1. nickel selenide NiSe (space group P4/nmm, #129): LDA (remark: doubtful: it includes the strain energy of another functional's geometry) formation energy -0.19 eV per atom; vs experimental value: NiSe (phase not stated): formation enthalpy -14.1 kcal/mol (298 K)